Simulation summary

- non-crystalline InGaZnO4, O atom (bonded to 2 In, 1 Ga and 1 Zn; 3.34 Å from the defect) at interstitial H (charge +1; as a hydroxyl; nearest metals Zn at 2.5 Å, Zn at 2.5 Å, In at 2.6 Å, In at 2.8 Å and In at 3.1 Å): DFT (r2SCAN) (remark: not checked against measurements; a learned potential made the glass; includes a lasting rearrangement of the glass; without the cell's charged background, about 0.2 eV higher per unit of positive charge; with the core hole its sign may differ) initial-state contribution to the O 1s binding energy shift from the average over O atoms in the defect-free film 0.55 eV, initial-state O 1s core-level binding energy shift relative to the same atom in the defect-free structure 0.12 eV